Simulation summary

When the removal of one surface atom as SiCl3(g) on initially bare 4H-SiC(11-20), after adsorbing 14.9 HCl per nm² (1.07 nm² cell) is calculated with r²SCAN+rVV10 (remark: not checked against measurements; a rebuilt layer, which a real surface needn't reach; an upper bound), the E_rem, lowest value among the sites found, any ligands sourced from the surface is 3.20 eV.
We ran r²SCAN+rVV10 on the removal of one surface atom as Ag(g) on silver (100) surface, bare before adsorption, with 18.1 × 10¹⁴ O atoms/cm² adsorbed (simulation cell with a 1.33 nm² cross-section parallel to the surface) (remark: not checked against measurements; a rebuilt layer, which a real surface needn't reach; an upper bound; the slab may be too thin) and found that its E_rem, lowest value among the sites found, any ligands sourced from the surface is 3.55 eV.